DFT results

An O atom (of a hydroxyl; neighbours Ga at 2.00 Å (which has 5 O), In at 2.14 Å (6 O); H at 1.022 Å; 1.02 Å from the defect) at interstitial H (charge -1; as a hydroxyl; nearest metals In at 2.3 Å, Ga at 2.5 Å, Ga at 2.6 Å, Ga at 2.7 Å and Zn at 3.0 Å) in amorphous oxide with a metal composition of In:Ga:Zn = 2:3:1 was studied in HSE06 on r2SCAN geometries (remark: such values missed their lab check; a learned potential made the glass; metals trap two of the electrons, and in HSE06 such forms are almost never as stable as charge +1; includes a lasting rearrangement of the glass), where its C_Q(¹⁷O) equals 5.38 MHz and its asymmetry ηQ of the quadrupole coupling tensor equals 0.19.
Within LAK on r2SCAN geometries, an O atom (neighbours In at 2.10 Å (which has 4 O), In at 2.11 Å (5 O), In at 2.17 Å (5 O); 1.89 Å from the defect) at an O vacancy (charge +2; the missing O was bonded to 2 In and 1 Zn; nearest metals In at 2.4 Å, Zn at 2.6 Å, In at 2.8 Å, In at 3.0 Å and In at 3.1 Å) in amorphous In-Zn-O with In:Zn = 2:1 (remark: such values missed their lab check; a learned potential made the glass) is found to have a C_Q(¹⁷O) of 3.22 MHz and an asymmetry ηQ of the quadrupole coupling tensor of 0.66.
An O atom (bonded to 3 Ga at 1.81 to 2.03 Å) in Ga2O3 with an amorphous structure (non-defective cell, melt-quench realization 7) was studied in LAK on r2SCAN geometries (remark: such values missed their lab check; a learned potential made the glass), where its C_Q(¹⁷O) equals 5.83 MHz.
An O atom (bonded to 1 Ga and 2 Zn at 1.78 to 2.02 Å) in amorphous In-Ga-Zn oxide (In:Ga:Zn = 1:4:1) (defect-free, quenched sample 5) was studied in r2SCAN with semicore states (remark: such values missed their lab check; a learned potential made the glass), where its C_Q(¹⁷O) equals 5.24 MHz.
An O atom (bonded to 3 Ga at 1.83 to 1.94 Å) in amorphous In-Ga oxide (In:Ga = 1:2) (defect-free, quenched sample 6) was studied in LAK on r2SCAN geometries (remark: such values missed their lab check; a learned potential made the glass), where its C_Q(¹⁷O) equals 6.03 MHz.
Within LAK on r2SCAN geometries, an O atom (bonded to 4 In at 2.12 to 2.45 Å) in amorphous In2O3 (defect-free, quenched sample 5) (remark: such values missed their lab check; a learned potential made the glass) is found to have a C_Q(¹⁷O) of -2.91 MHz.
Within r2SCAN with semicore states, an O atom (bonded to 3 In and 1 Ga at 1.88 to 2.32 Å) in amorphous In-Ga-O with In:Ga = 1:1 (non-defective cell, melt-quench realization 7) (remark: such values missed their lab check; a learned potential made the glass) is found to have a C_Q(¹⁷O) of -2.97 MHz.
Within r2SCAN, an O atom (bonded to 2 In and 2 Zn; 2.49 Å from the defect) at an O vacancy holding one H (charge -1; as H on metal; the missing O was bonded to 1 In and 2 Ga; nearest metals Ga at 1.7 Å, Ga at 1.8 Å, In at 2.4 Å, Zn at 2.8 Å and Zn at 3.2 Å) in amorphous InGaZnO4 (remark: such values missed their lab check; a learned potential made the glass; metals trap two of the electrons, and in HSE06 such forms are almost never as stable as charge +1) is found to have a C_Q(¹⁷O) of 1.84 MHz and an asymmetry ηQ of the quadrupole coupling tensor of 0.45.
Within r2SCAN, an O atom (bonded to 1 In, 1 Ga and 1 Zn; 3.13 Å from the defect) at an O vacancy holding one H (charge -1; as H on metal; the missing O was bonded to 1 In, 1 Ga and 2 Zn; nearest metals Ga at 1.9 Å, Zn at 2.1 Å, In at 2.4 Å, Zn at 2.6 Å and In at 3.3 Å) in amorphous oxide with a metal composition of In:Ga:Zn = 1:1:4 (remark: such values missed their lab check; a learned potential made the glass; it may ionize in a larger cell; metals trap two of the electrons, and in HSE06 such forms are almost never as stable as charge +1) is found to have a C_Q(¹⁷O) of 4.95 MHz and an asymmetry ηQ of the quadrupole coupling tensor of 0.56.
An O atom (bonded to 2 In and 1 Ga; 1.60 Å from the defect) at interstitial H (charge +1; as a hydroxyl; nearest metals In at 2.5 Å, In at 2.6 Å, In at 2.6 Å, In at 2.7 Å and Ga at 2.8 Å) in amorphous In-Ga-Zn oxide (In:Ga:Zn = 4:1:1) was studied in r2SCAN (remark: such values missed their lab check; a learned potential made the glass), where its C_Q(¹⁷O) equals 2.61 MHz and its asymmetry ηQ of the quadrupole coupling tensor equals 0.86.
An O atom (bonded to 1 In and 2 Ga; 3.12 Å from the defect) at interstitial H (charge +1; as a hydroxyl; nearest metals Ga at 2.3 Å, Ga at 2.5 Å, In at 2.5 Å, Ga at 2.6 Å and Ga at 3.0 Å) in amorphous In-Ga oxide (In:Ga = 1:5) was studied in LAK on r2SCAN geometries (remark: such values missed their lab check; a learned potential made the glass), where its C_Q(¹⁷O) equals -4.79 MHz.
An O atom (bonded to 2 In, 1 Ga and 1 Zn at 1.88 to 2.41 Å) in amorphous oxide with a metal composition of In:Ga:Zn = 2:1:2 (non-defective cell, melt-quench realization 7) was studied in LAK on r2SCAN geometries (remark: such values missed their lab check; a learned potential made the glass), where its C_Q(¹⁷O) equals 2.70 MHz.
Within r2SCAN with semicore states, an O atom (bonded to 3 In and 1 Ga at 1.91 to 2.20 Å) in amorphous In-Ga-Zn oxide (In:Ga:Zn = 3:2:1) (defect-free, quenched sample 5) (remark: such values missed their lab check; a learned potential made the glass) is found to have a C_Q(¹⁷O) of -2.48 MHz.
An O atom (bonded to 3 Ga; 3.63 Å from the defect) at an O vacancy holding two H (charge +2; as one H on metal and a hydroxyl; the missing O was bonded to 4 Zn; nearest metals Zn at 1.8 Å, Zn at 1.9 Å, Zn at 2.1 Å, Zn at 2.4 Å and Zn at 3.4 Å) in amorphous Ga-Zn-O with Ga:Zn = 1:2 was studied in r2SCAN (remark: such values missed their lab check; a learned potential made the glass), where its C_Q(¹⁷O) equals 5.88 MHz and its asymmetry ηQ of the quadrupole coupling tensor equals 0.22.
An O atom (bonded to 1 In, 2 Ga and 1 Zn; 2.62 Å from the defect) at an O vacancy with two H 2.2 and 4.7 Å away (charge +2; as one H on metal and a hydroxyl; the missing O was bonded to 2 In, 1 Ga and 1 Zn; the metals nearest to the vacant site are Zn at 2.0 Å, Ga at 2.1 Å, In at 2.5 Å, In at 2.9 Å and Ga at 3.2 Å) in amorphous oxide with a metal composition of In:Ga:Zn = 1:2:1 was studied in LAK on r2SCAN geometries (remark: such values missed their lab check; a learned potential made the glass), where its C_Q(¹⁷O) equals 2.83 MHz.
Within HSE06 on r2SCAN geometries, an O atom (bonded to 1 Ga and 2 Zn; 2.07 Å from the defect) at interstitial H (charge +1; as a hydroxyl; nearest metals Ga at 2.4 Å, Zn at 2.5 Å, Ga at 2.7 Å, Zn at 2.8 Å and In at 2.9 Å) in amorphous oxide with a metal composition of In:Ga:Zn = 1:1:2 (remark: such values missed their lab check; a learned potential made the glass) is found to have a C_Q(¹⁷O) of 3.73 MHz.